Calculated properties

At the optB88-vdW//rev-vdW-DF2 level, the reaction AlH(N(CH3)2)* → AlH* + N(CH3)2* on Al-terminated γ-TiAl(110) (remark: the same calculation in rev-vdW-DF2 missed its lab check) shows an activation energy (E<sub>a</sub>) relative to the adsorbed reactant state of 0.74 eV.
According to optB88-vdW//rev-vdW-DF2, the dissociation of MoO<sub>2</sub>Cl<sub>2</sub>* into MoOCl<sub>2</sub>* and O* on Si-terminated hexagonal MoSi<sub>2</sub>(10-11) (remark: the same calculation in rev-vdW-DF2 missed its lab check; the barrier may be too low, as DFT didn't follow the whole path) has an activation energy (E<sub>a</sub>) relative to the adsorbed reactant state of 0.97 eV and a transition-state energy referenced to the vapour-phase reactant of -2.35 eV.